First-principles data

Formula	System	Theory	Ni-O bond length in the transition state (breaking bond) [Å]	Rigid-slab imaginary frequency at the first-order saddle point, given as a positive number [cm-1]	Transition-state net Bader charge of the adsorbate [e]	ZPE difference between transition state and initial state [eV]
reaction Ni(dmap)2* → Ni(dmap)* + dmap* on Ni/Si-terminated NiSi(111)	dmap: 1-dimethylamino-2-propoxide	rev-vdW-DF2	2.72	78	-1.70	-0.01